formula	symmetry	system	functional	result
CoAsTe	P212121	-	r2SCAN	total magnetic moment per atom 0.00 μB per atom
TiPdGe	P-62m	-	r2SCAN	shear modulus 66 GPa; tensile modulus 174 GPa
alpha-CsCl	Pm-3m	-	DD-RSH-CAM with spin-orbit coupling	calculated lowest direct band-to-band transition energy minus band gap in DD-RSH-CAM 0.00 eV
SrPbLu2O6	R3	-	r2SCAN	calculated density 8.42 g cm⁻³; cohesive energy of the solid 5.87 eV atom⁻¹
Ir3In2S2	R-3m	-	r2SCAN	atomic volume 18.0 Å³/atom
RhSBr5	P-1	-	r²SCAN+rVV10	atomic volume 28.8 Å³/atom
HfZr2B6	P6/mmm	-	r2SCAN	formation energy per atom -1.06 eV atom⁻¹
Cu2MgZrO4	C2/m	-	an optimally tuned hybrid with spin-orbit coupling	calculated Eg 3.72 eV
C6H3N2Br5	P1	-	PBE+D3	calculated density 2.79 g cm⁻³
HgPtF4	I4/mcm	-	r2SCAN	formation energy per atom -1.37 eV atom⁻¹
NaSr2LaSe4	Cmmm	-	r2SCAN	total magnetic moment per atom 0.00 μB per atom
LiCo2CrO4	P2/c	-	r²SCAN+U	calculated density 5.43 g cm⁻³; energy relative to competing phases 36 meV atom⁻¹
MgAlSe2Br	P3m1	-	DD-r²SCANH with spin-orbit coupling	calculated Eg 3.50 eV
Cu2O(SeO4)	C2/m	-	r2SCAN	formation energy per atom -0.65 eV atom⁻¹
KEuCr2O6	P4/mmm	-	r2SCAN	total magnetic moment per atom 0.00 μB per atom
Ca2Fe3O7	P-1	double counting: following, kelvin: 600	PBEsol+DMFT at 600 K, paramagnetic	DMFT band gap in the paramagnetic phase 1.0 eV; largest long-time local moment (z component, paramagnetic DMFT) 4.7 μB; maximum DMFT instantaneous local moment √⟨m_z²⟩ 4.72 μB
VIr3	P63/mmc	-	PBE	formation energy per atom -0.49 eV atom⁻¹
U5ON3	P21/m	-	r2SCAN	calculated density 15.39 g cm⁻³; cohesive energy of the solid 6.51 eV atom⁻¹; D(EF) 1.03 per eV per atom
LiYbAs	P4/nmm	-	r2SCAN	atomic volume 20.1 Å³/atom
OsC2O2I3	Cm	-	r²SCAN+D3	calculated density 4.48 g cm⁻³; energy relative to competing phases 39 meV atom⁻¹
CuBC4N4	P-43m	-	r2SCAN	total magnetic moment per atom 0.00 μB per atom
(221) Y3Al surface	Pm-3m	-	r2SCAN	electron work function 2.99 eV
BeCO3	Ama2	-	DD-r²SCANH	DD-r2SCANH minimum direct gap minus fundamental gap 0.32 eV
Cr3VS6	Imm2	-	r2SCAN	atomic volume 18.8 Å³/atom